First-principles data

PET-OMat-S (machine-learned potential) gives Ti3TaSb2P2 in P3m1 a shear modulus (VRH average) of 66.92 GPa, a polycrystalline Young's modulus (Hill) of 169.1 GPa, an elastic tensor component C11 of 183.8 GPa, an elastic tensor component C12 of 74.00 GPa, an elastic tensor component C13 of 94.25 GPa and an elastic tensor component C33 of 181.8 GPa.
r2SCAN+D3(BJ) gives SnS2 in R-3m (+0.8% biaxial strain in the (0001) plane) an average volume per atom of 23.2 Å3/atom.
r²SCAN gives In2PtSc3 in P4/mmm (remark: without LO-TO splitting) a highest optical phonon frequency at Γ of 242 cm⁻¹.
SOGGA predicts that Cu2NiCa in R3m has an enthalpy of formation of -0.01 eV atom⁻¹.